Computed values

[HSE06 on r²SCAN geometries] zinc telluride (ZnTe) in F-43m, S_Te at the Zn core of the 30° Shockley partial dislocation, Burgers vector 1/6⟨112⟩, line along ⟨110⟩, glide plane (111), core structure: glide set, unreconstructed, one defect per 17.3 Å of line (remark: the same calculation in r2SCAN missed its lab check in Si): defect–dislocation interaction energy, attraction counted as positive, Fermi energy 0.5 eV above the valence band edge = 0.20 eV, defect–dislocation interaction energy, attraction counted as positive, Fermi energy 1.39 eV above the valence band edge = 0.23 eV
[DFT-PBEsol] amorphous InGaZnO4 with 6.9 OH per nm², band of the rock of CH2 bonded to C and Zn (mixed with the rock of CH3 bonded to C; one mode per cell) at the reacting site before the step O-H* + O-ZnEt* → (O)2Zn* + C2H6 (earlier: ZnEt2 binds at O-H and loses Et as C2H6), 1.2 nm² cell (remark: such values missed their lab check in r2SCAN+rVV10; one small patch, and a learned potential made the glass): harmonic normal-mode frequency = 614 cm^-1
[r²SCAN+rVV10 on r²SCAN geometries] initially clean Al(111) with 3.6 Cl atoms added per nm², recoil ejection of AlCl from the surface, kick along the outward normal to the group fragment of 1 Al and 1 Cl as a whole with ligands that it shared with its neighbours, which has 8 Al-Al and 1 Cl-Al bonds to the surface and whose Al lies 3.55 Å below the highest atom, 0.83 nm² cell at 0 K (remark: the same calculation in r2SCAN missed its lab check on differences between elements' cohesive energies): frozen-atom removal energy (to take neutral fragment of 1 Al and 1 Cl far away with every atom frozen) = 3.87 eV
[DFT-HSE06] beta-Si3N4 in P63/m, Os on Si's site, charge +2, spin 1, about Cs symmetry, nucleus: Os with 4 N at 1.81 to 1.89 Å, part of the defect and with the most spin (remark: transition-metal guests' couplings missed their lab check; the ground state is unsure; the orbital term is left out, and may be large; the isotropic part lacks core polarization; in a test radical the isotropic part was over 25% off the all-electron value): Os-189 anisotropic HFCC b (A∥ = a + 2b) = -21.7 MHz
[ωB97X-D3(BJ)] reactant complex (RC) of the protolysis SiF4(g) + (CH3)3CNH2(g) → SiF3NHC(CH3)3(g) + HF(g), S = 0: length of the Si–F bond that is cleaved in the reaction = 1.61 Å, MBO(Si–F) for the bond broken during the reaction = 1.06, length of the H–N bond that is cleaved in the reaction = 1.02 Å, MBO(H–N) for the bond broken during the reaction = 0.95, r_Si–N (bond formed during the reaction) = 2.08 Å, Mayer bond order of the Si–N bond formed in the reaction = 0.62
[r²SCAN with semicore states] indium gallium oxide (amorphous, 1 In per 5 Ga), O atom (bonded to 3 Ga at 1.85 to 2.10 Å) (the lower in coupling of 2 such), defect-free, melt-quenched sample 6 (remark: such values missed their lab check; a learned potential made the glass): C_Q(¹⁷O) = 4.30 MHz
[r²SCAN+rVV10] amorphous phase of Ta2O5, reaction Ta-O + HCl → Ta-Cl + H-O of one molecule with one Ta-O bond, before the molecule arrives, at one 1.89 Å bond selected for its low-energy transition state, attacked Ta coordinated to 5 O, leaving O to 2 Ta at 160° to that bond (remark: a learned potential made the glass): attacked-Ta Bader charge = 2.93 e, leaving O Bader charge = -1.16 e
[harmonic transition-state theory on RPBE//rev-vdW-DF2] MoO2* dissociation to MoO* + O* over Si-precovered, Si-terminated Mo3Si(110) (14.8 adatoms/nm²), surface cell area 1.35 nm² (remark: the surface itself rearranges; an adsorbed state may be short-lived; the layer has a lower arrangement that the search missed; the saddle has no imaginary mode on a rigid slab; a lower path, on which other bonds change too, may exist; the barrier may be too low, as DFT didn't follow the whole path): log10 of the reverse rate constant in s⁻¹ at 300 °C, per site at unit coverages = 1.3
[RPBE ΔSCF on r²SCAN+rVV10 geometries] pristine cobalt (0001) substrate, C atom (bonded to H and 2 C; one of 2 alike) of intact adsorbed CoCp2, θ = 1.19 nm⁻² (remark: its lab check passed, but had no case like this; partly dissociated, with a bond stretched by over 18%; at best metastable, as a reacted form is lower): C 1s BE (vs. E_F, one-point calibration to experiment) = 284.02 eV
[TASK] a regular Ge-Ge bond with added H near the interface of GeO2 on Ge(001) (model 2), 0.0 Å into the Ge from interface 1 (remark: one site in one model; shallow levels aren't counted; the passivant doesn't stay bonded at the defect): most stable defect charge state with the Fermi energy at the top of the germanium valence band = 1 e, stable charge state at the Ge CBM = -1 e
[DFT-HSE06] vacant O site near the junction of HfSiO4 with the (001) surface of Si, defect 7.1 Å deep in amorphous HfSiO4 from its interface (no. 1) with the top surface of (001)-oriented Si, at a site with bonds to 2 Hf and 1 Si (remark: one site in one model; a metastable level; this method missed its lab check): ε(+1/0) − E_VBM, Si = 0.15 eV, thermodynamic transition level (+1/0), energy below the conduction band minimum of Si = 0.97 eV, E(+1/0) − E_V, with E_V of amorphous HfSiO4 = 3.09 eV, depth of the (+1/0) defect level below the conduction band edge of amorphous HfSiO4 = 2.81 eV
[r²SCAN+rVV10] fluorinated anatase TiO2(101) at 10.3 F/nm², top Ti atom (originally bonded to 4 O and 2 F) carrying 1 HCOO (the surface has 1 F fewer), 1.16 nm² surface cell: Bader charge q of the titanium atom = 2.40 e, total Bader charge of the ligands = -0.60 e, Ti atom outward displacement = 0.01 Å, shortest bond distance from the Ti atom to the surface = 1.94 Å, residual coordination number of the Ti atom to the surface = 4
[B2GP-PLYP-D3(BJ)//ωB97X-D3(BJ)] the gas-phase dissociative ionization e⁻ + NMe3 → NMe2⁺ (rearranged) + CH3 + 2 e⁻, parent molecule: trimethylamine (remark: this method's mean absolute error is over its lab check's limit): 0 K thermochemical threshold energy = 8.93 eV
[DFT-HSE06] zircon-type ZrSiO4, Pt in an interstitial position (remark: a lower state may be missing; spin-orbit coupling matters here, and is left out; less sure for a partly filled d or f shell; a charge may not be stable; the host's gap may be too narrow; this method missed its lab check): charge-state transition level (4+/3+) referenced to the VBM = 1.44 eV, charge-state transition level (4+/3+) under the CBM = 5.01 eV, charge-state transition level (3+/2+) referenced to the VBM = 1.56 eV, charge-state transition level (3+/2+) under the CBM = 4.90 eV, charge-state transition level (2+/+) referenced to the VBM = 3.01 eV, charge-state transition level (2+/+) under the CBM = 3.45 eV
[r²SCAN on r²SCAN+rVV10 geometries] hydroxylated h-La2O3(0001) with 10.0 OH nm⁻², surface O atom (bonded to H and 2 La, and to Al of the adsorbate; donating an H bond to O; 0.1 Å above the adsorbate-free surface's top heavy atom) beside the adsorbed product of the step O-AlMe(OiPr)* + H2O → O-Al(OH)(OiPr)* + CH4 (earlier: AlMe2(OiPr) monomer binds at O-H and loses Me as CH4), θ = 0.83 nm⁻² (remark: one of several forms of this termination; the surface is metastable, as it has a lower form; the product may have lower forms; a little less sure, as it converged slowly): QTAIM charge of O in the presence of the core hole, including the hole's charge = -0.95 e
[HSE06-D3(BJ)//r²SCAN+rVV10 with a CCSD(T) cluster correction] α-cristobalite SiO2(101) with 4.9 single silanols per nm², reaction O-Sn(tBu)(NMe2)2* + NH3 → O-Sn(tBu)(NH2)(NMe2)* + HNMe2 (co-reactant's ligand exchange; following O-H* + Sn(tBu)(NMe2)3 → O-Sn(tBu)(NMe2)2* + HNMe2; the grafted Sn is bonded to one O of the surface), 1.63 nm² cell (remark: not checked against measurements): adsorption energy E_ads of the reactant (negative = exothermic) = -0.66 eV, ΔE_rxn (separated reactants → separated products) = 0.01 eV, pre-desorption reaction energy E_rxn (vs. separated reactants) = -0.39 eV, ΔE_des (gaseous product) = 0.41 eV
[r²SCAN-D4//ωB97X-D3(BJ)] gaseous CoH(iPr-amd), name: (N,N'-diisopropylacetamidinato)hydridocobalt (remark: not checked against measurements; the double hybrid and the other functionals disagree): VEA = 0.74 eV
[r²SCAN ΔSCF on r²SCAN+rVV10 geometries] OH-terminated amorphous Al2O3 (7.2 OH nm⁻²), In atom (in C2H6In; bonded to 2 C, and to 2 O of the surface) of the adsorbed product of the step O-H* + InMe3 → O-InMe2* + CH4, θ = 0.90 nm⁻² (remark: its lab check passed, but had no case like this; one small patch, and a learned potential made the glass; the surface is metastable, as it has a lower form; its calibration, in a metal, may not carry over; the product may have lower forms): In 3d5/2 core ionization energy (relative to the vacuum level of the surface with no adsorbate, calibrated using one experimental peak) = 450.22 eV
[r²SCAN+rVV10] wurtzite Al0.67Sc0.33N with substitutional Zn (2.08% of cations) and substitutional O (2.08% of anions), zero stress, one Al31Sc16ZnN47O special quasirandom structure (SQS): mean q_B(Al) = 2.50 e
[r²SCAN with semicore states] indium gallium oxide (amorphous, 2 In per 1 Ga), Ga atom (bonded to 4 O at 1.82 to 1.94 Å) (the higher in coupling of 2 such), defect-free, melt-quenched sample 5 (remark: such values missed their lab check; a learned potential made the glass): quadrupole interaction constant C_Q of the ⁷¹Ga nucleus = 29.0 MHz
[rev-vdW-DF2] Pt(CH2)(CH3)(CO)2* dissociation into Pt(CH3)(CO)2* and CH2* on Pt(111) (remark: the barrier may be far too high, as the path may not begin at the reactant's lowest pose): length of the breaking Pt-C bond in the transition state = 2.37 Å, magnitude of the imaginary vibrational wavenumber at the saddle point, slab kept rigid = 250 cm^-1, net Bader charge of the adsorbate at the transition state = -0.08 e, ZPVE correction to the forward barrier height = -0.04 eV
[DFT-r2SCAN] fluorite calcium fluoride, F vacancy complexed with Na replacing Ca, q = 0 (remark: such values missed their lab check, which had only other elements): F 1s binding-energy shift from the defect-free crystal in the initial-state approximation (average of 3 atoms 2.1 Å from the defect center) = -0.25 eV, F 1s binding-energy shift from the defect-free crystal in the initial-state approximation (average of 3 atoms 3.0 Å from the defect center) = -0.45 eV, Ca 2p binding-energy shift from the defect-free crystal in the initial-state approximation (average of 3 atoms 3.2 Å from the defect center) = 0.00 eV, F 1s binding-energy shift from the defect-free crystal in the initial-state approximation (average of 3 atoms 3.4 Å from the defect center) = 0.27 eV, F 1s binding energy shift relative to defect-free bulk in the initial-state approximation (single atom 3.6 Å from the defect centre) = -0.47 eV, Ca 2p binding-energy shift from the defect-free crystal in the initial-state approximation (average of 2 atoms 4.8 Å from the defect center) = -0.18 eV
[harmonic transition-state theory on r²SCAN+rVV10//rev-vdW-DF2] the reaction Co(acac)3* → Co(CH3C(O)CHC(CH2)O)(acac)2* + H* on Si-terminated CoSi2(111) precovered with 6.1 Co per nm², 1.49 nm² cell, acac: acetylacetonate (remark: the same calculation in rev-vdW-DF2 missed its lab check on clean surfaces' barriers; may include the slab's own magnetism; the barrier may be too high, as the path starts above the reactants' lowest state; may be too fast, as any rise to the separated fragments isn't counted): log10 of the forward rate coefficient in s⁻¹ at 200 °C = 7.5, log10 of the forward rate coefficient in s⁻¹ at 300 °C = 8.4, log10 of the forward rate coefficient in s⁻¹ at 400 °C = 9.1
[r²SCAN+rVV10] monoclinic HfO2 with a fluorinated (001) face carrying bridging fluorine at an areal density of 7.6 nm⁻², surface Hf atom (bonded to 4 O and 2 F, and to Cl of the adsorbate; 1.1 Å below the adsorbate-free surface's top heavy atom) beside intact adsorbed ZrCl4, θ = 0.95 nm⁻² (remark: one of several forms of this termination; the surface is metastable, as it has a lower form): smallest bonded Hf–O distance = 1.99 Å, longest Hf–O bond length = 2.24 Å, smallest bonded Hf–F distance = 2.08 Å, longest Hf–F bond length = 2.17 Å, Hf–Cl(ads) bond length = 2.62 Å
[DFT-r2SCAN] amorphous In-Ga oxide (In:Ga = 3:1), O atom (bonded to 2 In and 1 Ga; 2.88 Å from the defect) at an O vacancy (charge +2; the missing O was bonded to 4 In; nearest metals In at 2.5 Å, In at 2.6 Å, In at 2.7 Å, In at 2.8 Å and Ga at 2.9 Å) (remark: not checked against measurements; a learned potential made the glass; without the cell's charged background, about 0.2 eV higher per unit of positive charge; with the core hole its sign may differ): ΔE_B(O 1s, initial state) with respect to the pristine-film O average = 0.31 eV, initial-state chemical shift of the O 1s XPS binding energy from the same atom's defect-free value = 0.04 eV
[LC-ωPBE-D3(BJ)/SMD//B3LYP-D4] reaction of the F⁻ anion with Si(OSiH3)F2–OSiH3 (model compound for SiO2) that cleaves the Si–O linkage in water, no extra explicit waters, [etchant] = 1 mol/L, by an associative mechanism (remark: this method missed its lab check; the change with temperature is unreliable; rough, as its top isn't a saddle; with so few waters the barrier may be far off): log10 k (Eyring, per bond, k in s⁻¹, 80 °C, 1 M etchant) = -5.3
[r²SCAN+rVV10 on rev-vdW-DF2 geometries] unfunctionalized AlN(10-10), ordered monolayer of the phosphonic acid C11H23O3P (R-PO(OH)2 → RPO3H* + H*, R = undec-10-enyl, H* on a surface anion), packing density 3.24 molecules/nm², 1 per supercell (remark: this kind of calculation missed its lab check; such changes were mostly too negative; protons moved, so the layer isn't quite the equation's product): work function change upon coating (vacuum level shift, no band bending) = 1.05 eV
[r²SCAN with half a core hole] gallium zinc oxide (amorphous, 5 Ga per 1 Zn), O atom (neighbours Ga at 1.85 Å (which has 4 O), Ga at 1.92 Å (4 O), Ga at 1.97 Å (4 O); 1.42 Å from the defect) at an O vacancy (charge +2; the missing O was bonded to 3 Ga; nearest metals Ga at 2.0 Å, Ga at 2.2 Å, Ga at 2.2 Å, Ga at 3.1 Å and Ga at 3.6 Å), 1 eV broadening applied, energy calibrant: measured ZnO peak (remark: not checked against measurements; a learned potential made the glass): X-ray absorption cross-section σ at O K-edge peak 1 of 3 = 1.19 Mb, oxygen K-edge photoabsorption cross section at peak 2 of 3 = 0.92 Mb, σ_abs at the 3rd of 3 O K-edge peaks = 0.75 Mb
[r²SCAN ΔSCF] diamond (carbon), substitutional Rh, charge -1, atom: C with 3 C at 1.43 to 1.51 Å and 1 Rh at 1.83 Å, 1.8 Å from the defect (remark: such values missed their lab check; the ground state's spin is unsure; one k-point can split like atoms by about 0.3 eV): C 1s binding energy shift with respect to the pristine bulk = -3.44 eV, initial-state contribution to the C 1s core-level shift relative to the perfect crystal = -2.98 eV, final-state contribution to the C 1s core-level shift relative to the perfect crystal = -0.46 eV
[HSE06 on r²SCAN geometries] amorphous In-Ga-Zn-O (In:Ga:Zn = 2:3:1), O atom (bonded to 1 In, 1 Ga and 1 Zn; 2.89 Å from the defect) at an O vacancy holding one H (charge +1; as H on metal; the missing O was bonded to 1 In, 2 Ga and 1 Zn; nearest metals Ga at 1.8 Å, Zn at 2.2 Å, In at 2.4 Å, Ga at 3.1 Å and Zn at 3.5 Å) (remark: such values missed their lab check; a learned potential made the glass; includes a lasting rearrangement of the glass): C_Q(¹⁷O) = 6.79 MHz
[RPBE//rev-vdW-DF2] MoO2Br2* dissociation into MoO2Br* and Br* on the Si-terminated (112) surface of tetragonal MoSi2 with 7.3 preadsorbed H atoms per nm², surface cell area 1.24 nm² (remark: the saddle has no imaginary mode on a rigid slab; the surface itself rearranges; the layer rearranges into a higher form than its reference, and a lower one may exist): transition-state level on the energy profile, with the gas-phase reactant as zero = -0.06 eV, E_TS(covered) − E_TS(clean), both relative to the gas phase = 1.26 eV
[rev-vdW-DF2] 1,3-cyclohexadiene overlayer on rhodium(100), 1.16 nm² cell, chd: 1,3-cyclohexadiene (remark: not checked against measurements; at best metastable in rev-vdW-DF2; a forced packing, past saturation; lies above a mixture of thinner and denser layers in rev-vdW-DF2): integral adsorption energy per adsorbate at 4.3 nm⁻² (negative if bound) = -0.89 eV